Si vacancy with added H near the interface of amorphous SiO2 on amorphous InGaZnO4, depth in a-SiO2 = 1.8 Å, relative to interface 1 by HISS (remark: one site in one model; shallow levels aren't counted; the passivant doesn't stay bonded at the defect; the defect moves or rebonds away from this site; includes a wider rearrangement of the stack; its depth differs with its charge) → most stable defect charge state with the Fermi energy at the amorphous InGaZnO4 valence-band edge 3 e, most stable charge state when EF lies at the CBM of a-InGaZnO4 -3 e
amorphous In-Ga oxide (In:Ga = 1:5), O atom (bonded to 1 In and 2 Ga; 3.32 Å from the defect) at interstitial H (charge -1; as a hydroxyl; nearest metals Ga at 2.6 Å, Ga at 2.7 Å, Ga at 2.8 Å, Ga at 2.9 Å and Ga at 3.0 Å) by r2SCAN (remark: such values missed their lab check; a learned potential made the glass; metals trap two of the electrons, and in HSE06 such forms are almost never as stable as charge +1; includes a lasting rearrangement of the glass) → NQCC C_Q for ¹⁷O 3.59 MHz, electric-field-gradient (EFG) asymmetry η 0.61
amorphous InGaZnO4 (cooled at 270 K/ps), In atom (bonded to 5 O; to 6 O without the defect; 2.60 Å from the defect) at an O vacancy with one H 4.6 Å away (charge +1; as H on metal; the missing O was bonded to 1 In and 3 Zn; the metals nearest to the vacant site are Zn at 1.9 Å, Zn at 2.3 Å, In at 2.6 Å, Zn at 2.9 Å and Ga at 3.2 Å) by r2SCAN (remark: such values missed their lab check, which had only other elements; a learned potential made the glass; includes a lasting rearrangement of the glass) → C_Q(¹¹⁵In) 205 MHz, electric-field-gradient (EFG) asymmetry η 0.63
Au atom dissolved interstitially in amorphous La2O3, +3 charge state, Fermi level at the middle of the gap, averaged over supercells using the most stable site in each by DD-PBE0 on r2SCAN geometries (remark: not checked against measurements; a learned potential made the glass; the glass settled further in some cells) → insertion energy relative to an isolated Au atom 0.30 eV
zircon-type HfSiO4, B-for-Si substitution complexed with a H interstitial, charge +1, spin 1/2, about C1 symmetry, nucleus: O with 1 Si at 1.63 Å and 2 Hf at 2.09 to 2.33 Å, 2.87 Å from the atom with the most spin by r2SCAN on HSE06 geometries → spin density integrated over the atom's Voronoi cell 0.022 electrons
zincblende GaSb (F-43m), O-for-Sb substitution, q = +1 by r2SCAN (remark: such values missed their lab check, which had only other elements; one k-point can split like atoms by about 0.3 eV) → ΔEB(Ga 2p) relative to the perfect crystal (initial state, mean of 3 atoms 2.0 Å from the defect centre) 0.79 eV, ΔEB(Sb 3d) relative to the perfect crystal (initial state, mean of 3 atoms 3.8 Å from the defect centre) 0.14 eV, initial-state Ga 2p core-level binding energy shift relative to the pristine crystal for an atom 3.9 Å from the defect center 0.77 eV, ΔEB(Sb 3d) relative to the perfect crystal (initial state, mean of 6 atoms 4.2 Å from the defect centre) 0.20 eV, ΔEB(Ga 2p) relative to the perfect crystal (initial state, mean of 2 atoms 4.6 Å from the defect centre) 0.05 eV, ΔEB(Sb 3d) relative to the perfect crystal (initial state, mean of 3 atoms 5.0 Å from the defect centre) 0.27 eV
α-cristobalite SiO2(101) with 4.9 single silanols per nm², band of the bend of OH bonded to Si (mixed with the Si-O stretch of OH bonded to Si; the 3rd highest in wavenumber of 4 such; one mode per cell) at the reacting site after the step O-H* + Si(nPr)(OMe)3 → O-Si(nPr)(OMe)2* + MeOH, 1.6 nm² cell by PBEsol (remark: not checked against measurements; the product may have lower forms) → infrared intensity per cell for polarization perpendicular to the surface 110 km/mol
GaN(10-10) slab with a single H adsorbed on every top-layer N and a single NH2 on every top-layer Ga, band of the Ga-N stretch of NH bonded to Ga and Hf (mixed with the Ga-N stretch of NH2 bonded to Ga and Hf; one mode per cell) at the reacting site after the step N-H* + HfCl4 → N-HfCl3* + HCl, 1.0 nm² surface cell by rev-vdW-DF2 (remark: the product may have lower forms) → mean bond distance of the stretching bonds 1.901 Å
bare (0001)-oriented cobalt surface, surface Co atom (bonded to 9 Co, and to In of the adsorbate; level with the adsorbate-free surface's top heavy atom; one of 2 alike) beside reacted InCl3 (split into In (on Co) and 3 × Cl (on Co)), 1.19 nm⁻² coverage by r2SCAN+rVV10 (remark: other products may be lower) → shortest Co–Co bond 2.38 Å, upper end of the Co–Co bond-length range 2.46 Å, surface–adsorbate Co–In bond length 2.62 Å
Co adatom at a close-packed Nb(110) step by transition-state theory on RPBE with PBEsol's prefactor (remark: the same calculation in r2SCAN+rVV10 missed its lab check on barriers; functionals disagree on its spin; the slab's magnetism may be an artefact) → edge-diffusion jump rate per path along the base of the step at 25 °C 590000 s⁻¹, edge-diffusion jump rate per path along the base of the step at 100 °C 1.3e+07 s⁻¹, edge-diffusion jump rate per path along the base of the step at 250 °C 4.2e+08 s⁻¹, edge-diffusion jump rate per path along the base of the step at 400 °C 2.9e+09 s⁻¹
extra Ga atom at an interstitial site near the amorphous Al2O3/amorphous InGa3Zn2O8 interface, 1.8 Å inward from interface 1 in amorphous InGa3Zn2O8, bonded to 4 O at q = +3 and to 3 O + 1 Zn at q = +1 by HISS (remark: one site in one model; a metastable level in HSE06; includes a wider rearrangement of the stack; not converged with the cell's size; the same calculation in HSE06 missed its lab check) → +2/+1 trap level above the valence band edge of amorphous InGa3Zn2O8 2.80 eV
silicon (100)-(2×1) surface, dimer dangling bonds each saturated by one H, reaction Si-H* + Ni(acac)2 → Si-Ni(acac)* + Hacac (ligand exchange on a hydrogen-ended surface), 1.18 nm² supercell by r2SCAN+rVV10 (remark: not checked against measurements) → energetic span δE, max(Ej − Ei) with state j after state i, desorption included 1.42 eV
the gas-phase insertion TiCpCl3 + SiF2 → Ti(SiClF2)CpCl2 by r2SCAN-D4//ωB97X-D3(BJ) (remark: the same calculation in ωB97M-V missed its lab check on transition metals' reaction enthalpies) → molar reaction enthalpy ΔrH at T = 298 K -115.0 kJ/mol
bare anatase TiO2(101), surface Ti atom (bonded to 5 O, and to F of the adsorbate; 0.9 Å below the adsorbate-free surface's top heavy atom; one of 2 alike) beside reacted hexafluorobutadiene (rearranged), coverage 0.86 per nm² by r2SCAN ΔSCF on r2SCAN+rVV10 geometries (remark: its lab check passed, but had no case like this; other products may be lower; less sure for a transition metal in a compound) → Ti 2p3/2 core-level shift with respect to the substrate line -0.13 eV, Ti 2p3/2 CLS in the initial-state approximation, relative to the substrate peak -0.37 eV, final-state term of ΔEB(Ti 2p3/2) relative to the substrate peak 0.24 eV
platinum adatom on free-standing single-layer 1T-PtS2 by HSE06 (remark: such values missed their lab check) → donor level (0/+) above Ev 0.51 eV, donor level (0/+) below Ec 2.18 eV, (+1/0) charge transition level relative to the vacuum level -6.51 eV, acceptor level (-/0) above Ev 2.50 eV, acceptor level (-/0) below Ec 0.19 eV, (0/-1) charge transition level relative to the vacuum level -4.52 eV
rocksalt MgO, N-for-O substitution complexed with a Ti-for-Mg substitution, charge 0, spin 1/2, about C4v symmetry, nucleus: Mg with 5 O at 2.09 to 2.14 Å and 1 N at 2.12 Å, 2.91 Å from the atom with the most spin, mean of 4 alike by r2SCAN on HSE06 geometries → ²⁵Mg quadrupolar coupling constant CQ -5.60 MHz, spin density integrated over the atom's Voronoi cell 0.000 electrons